ωB97M-V/SMD//B3LYP-D4 with 12 explicit outer waters predicts that the equilibrium [AsO2(C2H3O2)(OH)]⁻ + C2H4O2 ⇌ [AsO(C2H3O2)2(OH)2]⁻ in aqueous solution (ligand, in any protonation state: acetate) (remark: not checked against measurements, and ωB97M-V/SMD's mean absolute error on binding constants is 2.5 log units; a species may have a lower form) has a log K at 25 °C of -4.3 and a standard molar Gibbs energy of reaction at 25 °C of 24.6 kJ mol⁻¹.
r2SCAN+rVV10 gives Ti(NMe2)4 adsorbed on Si(111), with one Cl on each top Si atom (coverage 0.87 per nm², intact) (remark: the gap nearly closes, so it's sensitive to the cell and method) a net Bader charge of the adsorbate of 0.03 e and an adsorption-induced vacuum level shift of -0.11 eV.
LDA on r2SCAN+rVV10 geometries gives a ferroelectric orthorhombic (Pca2_1) Hf0.5Zr0.5O2 (001) film sandwiched between short-circuited SrO-terminated SrVO3(001) electrodes (8 cation planes thick, ordered alloy, cubic perovskite SrVO3 strained to fit the film, abrupt single-domain model, polarization counted from cubic fluorite) (remark: the same calculation in r2SCAN+rVV10 missed its lab check; the electrode is strained by up to 6.8%; sensitive to spin; includes any change in the interface's bonding) a change in electron Schottky barrier height on polarization reversal (P away from minus toward the electrode) of -0.72 eV.
r2SCAN+rVV10//rev-vdW-DF2 gives SiH3SiH2SiH2* → SiH3SiH2* + SiH2* on the Ni/Si-terminated NiSi(010) surface (b < a < c) (remark: not checked against measurements; an adsorbate has partly split) a reaction energy at infinite separation of the adsorbed species of -1.01 eV.
r2SCAN gives Ru [Fm-3m] (under a constant hydrostatic tension of 2 GPa, in tension along [111], other stresses relaxed, stress and strain counted from the hydrostatic state) (remark: past the first instability in r2SCAN) a transverse strain along [1-10] at 5% tensile strain of -0.8 %, a transverse strain along [1-10] at 7.5% tensile strain of -1.1 %, a transverse strain along [1-10] at 10% tensile strain of -1.4 %, a transverse strain along [1-10] at 12.5% tensile strain of -1.7 %, a transverse strain along [1-10] at 15% tensile strain of -2.0 % and a transverse strain along [1-10] at 17.5% tensile strain of -2.3 %.
LAK on r2SCAN geometries predicts that an O atom (bonded to 1 In and 2 Ga; 3.73 Å from the defect) at interstitial H (charge -1; as a hydroxyl; nearest metals Ga at 2.4 Å, Zn at 2.5 Å, Ga at 2.8 Å, In at 2.8 Å and Zn at 3.0 Å) in amorphous mixed oxide of indium, gallium and zinc in the atomic proportions 1:4:1 (remark: such values missed their lab check; a learned potential made the glass; metals trap two of the electrons, and in HSE06 such forms are almost never as stable as charge +1) has a ¹⁷O quadrupolar coupling constant C_Q of 4.82 MHz.
HSE06+rVV10 on r2SCAN+rVV10 geometries gives free-standing monolayer 1H-MoS2 with a 21.8°, Mo-Mo-bonded 5-7 tilt boundary and one adsorbed Ca atom (remark: the same calculation in r2SCAN+rVV10 missed its lab check; the saddle is unconfirmed) a saddle-point energy for permeation relative to the free atom of 0.19 eV and an energy change from an adatom on the pristine sheet to the transition state for crossing the sheet of 1.74 eV.
DLPNO-CCSD(T)/CBS//B3LYP-D4 plus ωB97M-V/SMD solvation gives the aqueous reaction Si(OH)(CH3)(OSiH3)2 + S(O)2(OH)(OOH) → Si(OH)(OCH3)(OSiH3)2 + H2SO4 (undissociated molecules at 1 mol/L in pure water, no explicit solvent) (remark: checked against only a few measurements) a ΔG at 25 °C of -352.1 kJ mol⁻¹.
PBEsol predicts that the band of the Si-F stretch of F bonded to Si (4 modes per cell) on amorphous SiO2 with a surface F coverage of 4.1 nm⁻² (cell area 1.5 nm²) (remark: not checked against measurements; one small patch, and a learned potential made the glass) has an IIR per cell (E ⊥ surface) of 170 km/mol.
RPBE gives a perfect crystal of fcc Cu (strained in tension perpendicular to (513) at 0 K, lateral lattice vectors frozen, shear not allowed, minimal cell and hence no slip, tensile stress > 0) a normal stress at 0% strain of 0.0 GPa, a normal stress at 3% strain of 4.6 GPa, a normal stress at 6% strain of 8.4 GPa, a normal stress at 9% strain of 11.3 GPa, a normal stress at 12% strain of 13.3 GPa and a normal stress at 15% strain of 14.6 GPa.
r2SCAN gives decohesion at a (111) layer of selenium atoms substituting for rhodium in cubic Rh (metallic rhodium) [Fm-3m] (1 Se per 4 primitive in-plane unit cells (planar density 4.0 × 10¹⁴ cm⁻²), electrically neutral cell, cleaved between layers initially 2.19 Å apart, Se on the relaxed fracture surface) (remark: r2SCAN probably overstates the clean faces' magnetism) a work function φ (of the face with Se) of 4.94 eV.
PBEsol ΔSCF on r2SCAN+rVV10 geometries predicts that a Zr atom (in C6H16N2Zr; bonded to 2 N, and to 3 O of the surface) of the adsorbed product of the step O-H* + O-Zr(NEtMe)3* → (O)2Zr(NEtMe)2* + HNEtMe (earlier: Zr(NEtMe)4 binds at O-H and loses NEtMe as HNEtMe) on hydroxylated hexagonal La2O3(0001), with 10.0 OH per nm² (coverage 0.83 per nm²) (remark: not checked against measurements; one of several forms of this termination; the surface is metastable, as it has a lower form; the product may have lower forms; a little less sure, as it converged slowly; less sure for a transition metal in a compound) has a core-level Zr 3d5/2 binding-energy shift (relative to Zr bonded to 4 N in gaseous Zr(NEtMe)4) of -1.46 eV.
r2SCAN with HSE06 band edges predicts that Ti_{i} in cubic ordered Mg0.125Zn0.875Se [F-43m] (ordered phase of the alloy) (remark: a lower state may be missing; such peaks were too low in GaN) has a photoluminescence peak energy for radiative recombination of a valence-band hole with the defect in charge state +1 of 1.19 eV.
HISS gives a substitutional fluorine impurity (F_O) in amorphous In-Ga-Zn-O of composition In:Ga:Zn = 2:1:3 (3-fold O site, pre-defect distances 1.88/1.92 Å to Zn and 2.04 Å to In) (remark: a learned potential made the glass; not checked against measurements; one site in one model; includes a lasting rearrangement of the glass) a Fermi level, counted upwards from the conduction band minimum, at which the ion takes two electrons and parts into a neutral O vacancy and a distant ion (charge +1) of 0.49 eV.
r2SCAN on r2SCAN+rVV10 geometries predicts that the reaction Si-N + CH3OH → Si-OCH3 + H-N of one molecule with one Si-N bond in Si2N2O with an amorphous structure (single bond of length 1.72 Å chosen for a low saddle-point energy, nearest neighbours 1 O and 3 N for the attacked Si and 3 Si for the leaving N, angles to the bond at the latter 87° and 122°) (remark: not checked against measurements; a learned potential made the glass) has an E(pre-reaction complex) − E(empty glass) − E(free molecule) of 0.37 eV.
HSE06 on r2SCAN geometries predicts that F-43m ZnSe with [N_Se] = 1.4×10²¹ cm⁻³ (6.25% of Se sites) (regularly spaced neutral dopants, constrained to the pristine r2SCAN cell, no SO coupling) (remark: not checked against measurements) has an EV(doped) − EV(undoped) with the host cores aligned of 0.068 eV, a spectral weight retained by the valence band edge of 93 %, a N character at the top of the valence band of 4.8 %, an EC(doped) − EC(undoped) with the host cores aligned of -0.204 eV, a spectral weight retained by the conduction band edge of 94 % and a percentage contribution of nitrogen to the conduction band minimum (CBM) of 4.3 %.
optB88-vdW//rev-vdW-DF2 predicts that the H-abstraction step of adsorbed Mo((CH3)3CN)2(N(CH3)2)2 on Mo(321) at an O areal density of 7.8 nm⁻², yielding Mo(CH3C(CH2)(CH3)N)((CH3)3CN)(N(CH3)2)2* and H* (surface cell area 1.67 nm²) (remark: the same calculation in rev-vdW-DF2 missed its lab check on clean surfaces' barriers; the layer rearranges into a higher form than its reference, and a lower one may exist) has an apparent activation barrier, referenced to the gas-phase reactant of -2.10 eV and a difference in gas-referenced transition-state energy between the covered and clean surfaces (covered − clean) of 1.95 eV.
transition-state theory on HSE06-D3(BJ)//r2SCAN+rVV10 predicts that the reaction H2O(g) → OH* + H* (dissociative adsorption; OH goes to the In atom and H to the As atom) at two bonded surface atoms (bare In and bare As) on clean InAs(110) surface (1.57 nm² surface cell) (remark: r2SCAN+rVV10 missed its lab check on barriers) has a common logarithm of the barrier-crossing frequency per free site, in s⁻¹, from the gas at 1 Torr and 400 °C of -3.2, a common logarithm of the barrier-crossing frequency per free site, in s⁻¹, from the gas at 1 Torr and 550 °C of -2.1, a common logarithm of the barrier-crossing frequency per free site, in s⁻¹, from the gas at 1 Torr and 700 °C of -1.2, a log10 k (s⁻¹) for barrier crossing from the adsorbed state, 400 °C of 1.4, a log10 k (s⁻¹) for barrier crossing from the adsorbed state, 550 °C of 3.5 and a log10 k (s⁻¹) for barrier crossing from the adsorbed state, 700 °C of 5.0.
r2SCAN predicts that a carbon monovacancy adjacent to vanadium at the silicon position in 4H-carborundum [P63mc] (at h-C and h-Si lattice sites, total magnetization 2 μB for q = +1 and 1 μB for q = 0) (remark: the spin is unsure; such values missed their lab check) has a PL FWHM (0 K, electron capture, initial charge +1) of 0.37 eV and an emission bandwidth at 0 K for hole capture by a center of charge 0 of 0.38 eV.
ωB97M-V/SMD//B3LYP-D4 predicts that aqueous-phase scission of the zirconium–oxygen bond in Zr(OH)3-OZr(OH)3 (a molecular model for ZrO2) by H3PO4 (extra explicit waters: 3, etchant: 1 M, path: new group binds to the metal first) (remark: this method missed its lab check; the change with temperature is unreliable; the metal has fewer neighbors than in many solids, so may react far more easily than its film; the metal may hold too few waters; ωB97M-V's barriers on metals are below measured ones; forms with a further bridge, which can be much lower, were left out) has a ΔG‡ at 80 °C (maximum rise in G from the reactants or any prior on- or off-path minimum) of 54.6 kJ mol⁻¹, a base-10 logarithm of the per-bond Eyring rate in s⁻¹ at 80 °C and an etchant concentration of 1 mol L⁻¹ of 4.8, a ΔG‡ at 160 °C (maximum rise in G from the reactants or any prior on- or off-path minimum) of 54.7 kJ mol⁻¹ and a base-10 logarithm of the per-bond Eyring rate in s⁻¹ at 160 °C and an etchant concentration of 1 mol L⁻¹ of 6.4.
r2SCAN-D4/SMD//B3LYP-D4 gives aqueous-phase scission of the cadmium–sulfur bond in Cd(OH)(H2O)2-SH (a molecular model for CdS) by H3PO4 (with 3 extra water molecules treated explicitly, 1 mol L⁻¹ etchant, direct pathway involving no adduct) (remark: this method missed its lab check; the metal has fewer neighbors than in many solids, so may react far more easily than its film; the metal may hold too few waters; ωB97M-V's barriers on metals are below measured ones) a ΔG‡ at 25 °C (maximum rise in G from the reactants or any prior on- or off-path minimum) of 49.0 kJ mol⁻¹ and a base-10 logarithm of the per-bond Eyring rate in s⁻¹ at 25 °C and an etchant concentration of 1 mol L⁻¹ of 4.2.
RPBE//r2SCAN+rVV10 predicts that the reaction 1/2 O2(g) → O(surface) on initially bare Si0.5Ge0.5(100)-p(2×2) with buckled dimers after adsorption of 6.5 O per nm² (1.23 nm² surface cell) (remark: r2SCAN+rVV10 missed its lab check on metals; a rebuilt layer, which a real surface needn't reach; one random arrangement of the alloy) has an avg. reaction energy, zero to current coverage of -3.60 eV and an interval-averaged reaction energy (coverage from 3.3/nm² to the current coverage) of -3.92 eV.
optB88-vdW//rev-vdW-DF2 gives Al(acac)Cl2 adsorbed on the Al termination of NiAl(100) (acac: acetylacetonate) (remark: the same calculation in rev-vdW-DF2 missed its lab check; an adsorbate has partly split) an adsorption energy E_ads (negative = bound) of -3.69 eV and a formation energy E_f with respect to solid aluminum and gaseous CH4, H2O, HCl and H2 of -3.02 eV.
a mean-field microkinetic model on rev-vdW-DF2 (worse than guessing on published processes) predicts that thermal ALD of TiSi2 on Si/Ti-terminated C54-TiSi2(131) (axes a < b < c) from Ti(C6H6)2, then SiH3Cl (doses: 10 Pa for 2 s then 100 Pa for 10 s, with 5 s purges) (remark: this model missed its lab check; the model has no sink for the precursor's carbon, so any that stays limits growth; saturation is unsure, as dense layers rebuild the surface; no growth of TiSi2, with solid SiC favoured; that may be false, as this functional puts deposition too far uphill) has a net GPC (Si, 400 °C) of 0.00 atoms/nm² and a net GPC (Ti, 400 °C) of 0.00 atoms/nm².
r2SCAN predicts that an O atom (bonded to 2 In and 2 Zn at 2.05 to 2.16 Å) in amorphous mixed oxide of indium, gallium and zinc in the atomic proportions 1:1:4 (melt-quench model no. 5, without defects) (remark: such values missed their lab check; a learned potential made the glass) has a ¹⁷O quadrupolar coupling constant C_Q of 2.71 MHz and an asymmetry parameter η of the electric field gradient tensor of 0.28.
PBEsol predicts that N at the Σ7 (321)[-111] symmetric tilt grain boundary in bcc W (one solute atom per 0.94 nm²) (remark: the same calculation in r2SCAN missed its lab check) has an energy change on moving the solute from an interstitial site in bulk W to the most stable segregation site of -2.25 eV.
transition-state theory with Eckart tunneling on PBE0-D3(BJ)//ωB97X-D3(BJ) gives the gas-phase oxidative addition of CH3OH to MoI4 to form MoH(CH3O)I4 (remark: the same calculation in ωB97M-V missed its lab check on rates; spin-contaminated; needs a change of spin, so may be far slower; may be far slower at low pressure; a path in another spin may be far faster) a log₁₀ k∞ at 100 °C (singlet PES, k∞ in cm³ molec⁻¹ s⁻¹) of -38.8, a log₁₀ k∞ at 200 °C (singlet PES, k∞ in cm³ molec⁻¹ s⁻¹) of -33.4, a log₁₀ k∞ at 300 °C (singlet PES, k∞ in cm³ molec⁻¹ s⁻¹) of -29.9 and a log₁₀ k∞ at 400 °C (singlet PES, k∞ in cm³ molec⁻¹ s⁻¹) of -27.4.
r2SCAN predicts that the (V_{As}–Be_{Ga}) defect complex in CuAu-I ordered In0.5Ga0.5As (In and Ga in alternate (001) planes (the real alloy is mostly random), charge 0, atom: In with 3 As at 2.68 to 2.75 Å and 1 In at 3.02 Å, 2.1 Å from the defect) (remark: the vacancy's electrons may be shared out unevenly) has a QTAIM atomic charge of In in the ground state of 0.50 e and a change in In Bader charge relative to the perfect crystal of -0.21 e.
rev-vdW-DF2 predicts that a single ZrS2 sheet placed on a single polar sheet of CuGaP2Se6 (√3×√3 on 1×1 coincidence cells with 30° rotation, polar layer strained, dipole flipped from away from ZrS2 to toward it) (remark: not checked against measurements) has an ESP step change (top-side vacuum minus bottom-side vacuum) of 0.556 V, a VBO change (ZrS2 edge minus polar-layer edge) of -0.235 eV, a change in ΔEC (EC of ZrS2 minus EC of the polar layer) of -0.291 eV and a variation of the average electric potential at the ZrS2 atomic positions, measured from the corresponding polar-layer average of 0.252 V.
r2SCAN gives an O atom (bonded to 4 In; 2.76 Å from the defect) at an O vacancy with one H 2.4 Å away (charge -1; as H on metal; the missing O was bonded to 1 In and 2 Zn; the metals nearest to the vacant site are Zn at 1.5 Å, Zn at 1.6 Å, In at 2.4 Å, Zn at 2.8 Å and Zn at 2.9 Å) in amorphous mixed oxide of indium, gallium and zinc in the atomic proportions 5:1:6 (remark: such values missed their lab check; a learned potential made the glass; it may ionize in a larger cell; metals trap two of the electrons, and in HSE06 such forms are almost never as stable as charge +1) a ¹⁷O quadrupolar coupling constant C_Q of -1.72 MHz and an asymmetry parameter η of the electric field gradient tensor of 0.38.
HISS predicts that a substitutional chlorine impurity (Cl_O) in amorphous In-Ga-Zn-O of composition In:Ga:Zn = 2:3:1 (original local environment of the O site: 1 Ga at 1.86 Å, 1 Zn at 2.05 Å, 2 In at 2.10 and 2.30 Å) (remark: a learned potential made the glass; not checked against measurements; one site in one model) has a Fermi level, counted upwards from the conduction band minimum, at which the ion takes two electrons and parts into a neutral O vacancy and a distant ion (charge +1) of 0.03 eV.
HSE06-D3(BJ)//r2SCAN+rVV10 gives the reaction Mg* + 2 CH3SH(g) → Mg vacancy holding 2 H + Mg(SCH3)2(g) at a top Mg atom (originally bonded to 5 O) on bare MgO(100) (1.41 nm² cell) (remark: r2SCAN+rVV10 missed its lab check on which materials etch) a ΔE_rxn per atom removed (overall reaction) of 3.01 eV.